{"compound": "Sr2BiGaS5", "space_group": "Cmc21", "system": "at 300 K", "method": "r2SCAN+rVV10", "lattice contribution to the thermal conductivity parallel to a [W/(m K)]": 2.9, "κ_lat (b axis) [W/(m K)]": 1.1, "c-axis lattice thermal conductivity [W/(m K)]": 1.2}